Simulation summary

PET-OMAD-S (machine-learned potential) run on NbMo (space group Cmmm) (remark: without LO-TO splitting) finished: top optical phonon = 236 cm⁻¹
hybrid DFT (HSE06) run on HfTiNbGa (space group P4mm) finished: calculated band gap = 0.0 eV